PTa [Cmcm] / DFT-r2SCAN / volumetric mass density 11.43 g/cc / ⟨dNN⟩ 2.506 Å / unit cell dimension a 3.187 Å / unit-cell edge length b 8.912 Å / cell length c 4.334 Å / average distance from the Ta site to its 7 nearest neighbors 2.616 Å [experiment: PTa (tetragonal, I41md): density = 11.15 g/cm³ (theoretical density)]
COSc4 [P2/m] / DFT-r2SCAN / volumetric mass density 3.462 g/cc / ⟨dNN⟩ 2.241 Å / unit cell dimension a 5.407 Å / unit-cell edge length b 3.296 Å / cell length c 5.597 Å / β angle of the conventional unit cell 91.99 deg
TiW [I4/mmm] / DFT-r2SCAN / volumetric mass density 11.92 g/cc / ⟨dNN⟩ 2.730 Å / unit cell dimension a 4.494 Å / cell length c 12.78 Å / average distance from the W site to its 8 nearest neighbors 2.737 Å
GaInAsSb [P3m1] / DFT-r2SCAN / volumetric mass density 5.508 g/cc / ⟨dNN⟩ 2.603 Å / unit cell dimension a 4.328 Å / cell length c 21.26 Å / average distance from the In site to its 4 nearest neighbors 2.703 Å
AlBa2O6Ta [Fm-3m], +1.5% uniaxial strain parallel to [001] / DFT-r2SCAN / volumetric mass density 7.535 g/cc / ⟨dNN⟩ 2.145 Å / shortest bond length from Ta to its first coordination sphere 2.012 Å / longest Ta bond length in the first coordination shell 2.022 Å / mean lateral strain ε_lat -0.471 %
Cd2Pb2BiAs3 [C2] / DFT-r2SCAN / volumetric mass density 6.939 g/cc / ⟨dNN⟩ 2.704 Å / unit cell dimension a 14.21 Å / unit-cell edge length b 6.292 Å / cell length c 6.422 Å / β angle of the conventional unit cell 116.6 deg
Ca2CdO6Te [R3] / DFT-r2SCAN / volumetric mass density 5.236 g/cc / ⟨dNN⟩ 2.039 Å / unit cell dimension a 5.672 Å / cell length c 14.21 Å / average distance from the Ca site to its 6 nearest neighbors 2.400 Å
Al2S2Se2Zn [P2] / DFT-r2SCAN / volumetric mass density 3.640 g/cc / ⟨dNN⟩ 2.322 Å / unit cell dimension a 5.329 Å / unit-cell edge length b 5.289 Å / cell length c 5.528 Å / β angle of the conventional unit cell 91.33 deg
Ba2O6ScTa [C2/m] / DFT-HSE06 / volumetric mass density 7.115 g/cc / ⟨dNN⟩ 2.189 Å / unit cell dimension a 10.08 Å / unit-cell edge length b 5.817 Å / cell length c 5.818 Å / β angle of the conventional unit cell 125.3 deg
CuScSe2 [I-42d] / DFT-r2SCAN / volumetric mass density 4.569 g/cc / ⟨dNN⟩ 2.474 Å / unit cell dimension a 5.728 Å / cell length c 11.81 Å / average distance from the Sc site to its 4 nearest neighbors 2.576 Å [experiment: CuScSe2 (trigonal, P-3): density = 5.39 g/cm³ (X-ray)]
HTa2 [I4_1/amd] / DFT-PBEsol / volumetric mass density 16.10 g/cc / ⟨dNN⟩ 1.913 Å / unit cell dimension a 6.434 Å / cell length c 7.232 Å / average first-shell bond length around the Ta site 1.913 Å
RhRu3 [Pm-3m] / DFT-r2SCAN / volumetric mass density 12.38 g/cc / ⟨dNN⟩ 2.680 Å / unit cell dimension a 3.791 Å / average bond length from Rh to its 12 closest atoms 2.680 Å / average bond length from Ru to its 12 closest atoms 2.680 Å